DFT results

CsK2Sb in Fm-3m was studied in HSE06, where its computed smallest direct gap equals 1.593 eV. In experiments on CsK2Sb (Fm-3m), the band gap is 1.0 eV.
CsNaSn2O3 in C2 was studied in HSE06, where its computed smallest direct gap equals 2.509 eV.
Ca2Y4SO7 in R3m (at the lattice parameters of Ca2In4SO7) was studied in GW (G0W0 from r2SCAN), where its computed smallest direct gap equals 5.414 eV.
InGa3AlN5 in R3m (+1.6% biaxial strain in the (0001) plane) was studied in HISS, where its computed smallest direct gap equals 2.849 eV, its energy relative to the unstrained cell equals 8.177 meV/atom and its mean in-plane stress, positive in tension equals 6.809 GPa.
Within HSE06, CaGa2Se4 in P-42m is found to have a computed smallest direct gap of 2.135 eV.
NaAlAsH in P63mc (uniaxially strained by +2% along [11-20]) was studied in GW (G0W0 from r2SCAN), where its computed smallest direct gap equals 3.665 eV.
Within r2SCAN, Sr2CN2F2 in P-3m1 (+1% uniaxial deformation along [1-100], cell otherwise fixed) is found to have a computed smallest direct gap of 4.071 eV.
Within LAK, Mg4BiAsN6 in Cm (at the lattice parameters of Mg4BiSbN6) is found to have a computed smallest direct gap of 1.674 eV.